r2SCAN meta-GGA predicts that Cu has a C44 of 89.43 GPa. When it is measured, the C44 is 75.7 GPa (single crystal, 298 K).